Compound  Case  Theory  Remark  Result
amorphous In-Ga-Zn oxide (In:Ga:Zn = 2:1:3)  O atom (neighbours Ga at 1.87 Å (which has 4 O), Zn at 2.03 Å (4 O), In at 2.06 Å (3 O), Zn at 2.17 Å (4 O); 3.27 Å from the defect) at an O vacancy (charge +2; the missing O was bonded to 2 In and 2 Zn; nearest metals In at 2.4 Å, In at 2.4 Å, Zn at 2.6 Å, Zn at 3.4 Å and Zn at 3.5 Å)  LAK on r²SCAN geometries  such values missed their lab check; a learned potential made the glass  ¹⁷O C_Q -3.51 MHz; electric field gradient asymmetry parameter 0.41
a-InGaZnO (In:Ga:Zn = 1:4:1)  O atom (of a hydroxyl; neighbours Ga at 2.08 Å (which has 5 O), In at 2.18 Å (5 O), In at 2.38 Å (6 O); H at 0.989 Å; 0.99 Å from the defect) at interstitial H (charge +1; as a hydroxyl; nearest metals Ga at 2.4 Å, Zn at 2.5 Å, In at 2.6 Å, In at 2.8 Å and Zn at 3.4 Å)  LAK on r²SCAN geometries  such values missed their lab check; a learned potential made the glass  ¹⁷O C_Q -5.53 MHz; electric field gradient asymmetry parameter 0.40
amorphous In-Ga-O with In:Ga = 3:1  O atom (bonded to 4 In at 2.10 to 2.38 Å), defect-free, melt-quenched sample 5  HSE06 on r²SCAN geometries  such values missed their lab check; a learned potential made the glass  ¹⁷O C_Q -3.21 MHz
In2O3 in the amorphous phase  O atom (bonded to 4 In; 3.87 Å from the defect) at interstitial H (charge -1; as a hydroxyl; nearest metals In at 2.5 Å, In at 2.7 Å, In at 2.8 Å, In at 2.9 Å and In at 2.9 Å)  HSE06 on r²SCAN geometries  such values missed their lab check; a learned potential made the glass; it may ionize in a larger cell; metals trap two of the electrons, and in HSE06 such forms are almost never as stable as charge +1; includes a lasting rearrangement of the glass  ¹⁷O C_Q -1.95 MHz
amorphous In-Ga-O with In:Ga = 1:2  O atom (bonded to 1 In and 2 Ga; 3.95 Å from the defect) at interstitial H (charge -1; as a hydroxyl; nearest metals In at 2.5 Å, In at 2.5 Å, In at 2.5 Å, Ga at 2.9 Å and Ga at 3.1 Å)  LAK on r²SCAN geometries  such values missed their lab check; a learned potential made the glass; metals trap two of the electrons, and in HSE06 such forms are almost never as stable as charge +1; includes a lasting rearrangement of the glass  ¹⁷O C_Q 3.82 MHz
amorphous Ga-Zn-O with Ga:Zn = 5:1  O atom (neighbours Ga at 1.89 Å (which has 4 O), Ga at 1.90 Å (4 O), Ga at 2.02 Å (5 O), Ga at 2.05 Å (5 O); 3.69 Å from the defect) at an O vacancy (charge +2; the missing O was bonded to 3 Ga; nearest metals Ga at 1.8 Å, Ga at 1.9 Å, Ga at 2.6 Å, Ga at 3.2 Å and Ga at 3.3 Å)  HSE06 on r²SCAN geometries  such values missed their lab check; a learned potential made the glass; includes a lasting rearrangement of the glass  ¹⁷O C_Q -3.17 MHz; electric field gradient asymmetry parameter 0.58
a-InGaZnO (In:Ga:Zn = 4:1:1)  O atom (bonded to 2 In, 1 Ga and 1 Zn at 1.98 to 2.25 Å), defect-free, melt-quenched sample 5  HSE06 on r²SCAN geometries  such values missed their lab check; a learned potential made the glass; the sign means little, as η is near 1  ¹⁷O C_Q -2.44 MHz
a-InGaZnO (In:Ga:Zn = 2:3:1)  O atom (bonded to 1 In and 2 Ga; 2.60 Å from the defect) at an O vacancy holding one H (charge +1; as H on metal; the missing O was bonded to 2 In and 2 Ga; nearest metals Ga at 1.9 Å, Ga at 2.2 Å, In at 2.4 Å, In at 2.4 Å and Zn at 3.5 Å)  HSE06 on r²SCAN geometries  such values missed their lab check; a learned potential made the glass  ¹⁷O C_Q 4.38 MHz
amorphous InGaZnO4  O atom (bonded to 1 In, 1 Ga and 1 Zn; to 1 In, 1 Ga and 2 Zn without the defect; 3.83 Å from the defect) at interstitial H (charge +1; as a hydroxyl; nearest metals Ga at 2.5 Å, Ga at 2.5 Å, In at 2.8 Å, In at 2.8 Å and Ga at 3.2 Å)  HSE06 on r²SCAN geometries  such values missed their lab check; a learned potential made the glass; includes a lasting rearrangement of the glass  ¹⁷O C_Q 4.87 MHz
a-InGaZnO (In:Ga:Zn = 5:1:3)  O atom (bonded to 2 In and 2 Zn; 3.40 Å from the defect) at interstitial H (charge +1; as a hydroxyl; nearest metals Zn at 2.6 Å, In at 2.6 Å, In at 2.7 Å, In at 2.7 Å and In at 2.8 Å)  r2SCAN  such values missed their lab check; a learned potential made the glass  ¹⁷O C_Q -1.17 MHz; electric field gradient asymmetry parameter 0.51
amorphous In-Ga-O with In:Ga = 1:5  O atom (bonded to 1 In and 2 Ga; 3.17 Å from the defect) at an O vacancy holding two H (charge 0; as two H on metals; the missing O was bonded to 1 In and 2 Ga; nearest metals Ga at 2.0 Å, In at 2.0 Å, Ga at 2.4 Å, Ga at 3.0 Å and Ga at 3.2 Å)  r2SCAN  such values missed their lab check; a learned potential made the glass  ¹⁷O C_Q 3.05 MHz; electric field gradient asymmetry parameter 0.22
amorphous Ga-Zn oxide (Ga:Zn = 1:5)  O atom (bonded to 1 Ga and 2 Zn; 2.86 Å from the defect) at an O vacancy holding one H (charge +1; as H on metal; the missing O was bonded to 1 Ga and 3 Zn; nearest metals Zn at 1.7 Å, Zn at 2.1 Å, Zn at 2.2 Å, Ga at 3.0 Å and Zn at 3.4 Å)  r2SCAN  such values missed their lab check; a learned potential made the glass; the sign means little, as η is near 1  ¹⁷O C_Q 2.86 MHz; electric field gradient asymmetry parameter 0.90
amorphous In-Zn-O with In:Zn = 1:1  O atom (bonded to 4 In; 3.34 Å from the defect) at an O vacancy with one H 2.3 Å away (charge -1; as H on metal; the missing O was bonded to 1 In and 3 Zn; the metals nearest to the vacant site are In at 1.5 Å, Zn at 1.7 Å, Zn at 1.9 Å, Zn at 2.4 Å and Zn at 3.4 Å)  r2SCAN  such values missed their lab check; a learned potential made the glass; it may ionize in a larger cell; metals trap two of the electrons, and in HSE06 such forms are almost never as stable as charge +1  ¹⁷O C_Q -2.08 MHz; electric field gradient asymmetry parameter 0.35
a-InGaZnO (In:Ga:Zn = 1:2:1)  O atom (bonded to 1 In, 1 Ga and 1 Zn; 2.92 Å from the defect) at an O vacancy holding two H (charge +2; as one H on metal and a hydroxyl; the missing O was bonded to 2 Ga and 1 Zn; nearest metals Ga at 1.7 Å, Zn at 2.1 Å, Ga at 2.9 Å, Ga at 3.1 Å and Zn at 3.3 Å)  r2SCAN  such values missed their lab check; a learned potential made the glass; includes a lasting rearrangement of the glass  ¹⁷O C_Q 5.36 MHz; electric field gradient asymmetry parameter 0.42
amorphous Ga-Zn-O with Ga:Zn = 1:2  O atom (bonded to 2 Ga and 1 Zn; 3.73 Å from the defect) at an O vacancy holding one H (charge -1; as H on metal; the missing O was bonded to 1 Ga and 3 Zn; nearest metals Ga at 1.7 Å, Zn at 1.9 Å, Zn at 2.1 Å, Zn at 2.3 Å and Ga at 3.5 Å)  r2SCAN  such values missed their lab check; a learned potential made the glass; metals trap two of the electrons, and in HSE06 such forms are almost never as stable as charge +1  ¹⁷O C_Q 5.98 MHz; electric field gradient asymmetry parameter 0.44
amorphous In-Zn oxide (In:Zn = 1:2)  O atom (bonded to 4 Zn; 2.99 Å from the defect) at an O vacancy with one H 2.5 Å away (charge -1; as H on metal; the missing O was bonded to 1 In and 3 Zn; the metals nearest to the vacant site are In at 1.6 Å, Zn at 1.8 Å, Zn at 1.8 Å, Zn at 2.1 Å and In at 3.4 Å)  r2SCAN  such values missed their lab check; a learned potential made the glass; it may ionize in a larger cell; metals trap two of the electrons, and in HSE06 such forms are almost never as stable as charge +1  ¹⁷O C_Q 1.53 MHz; electric field gradient asymmetry parameter 0.53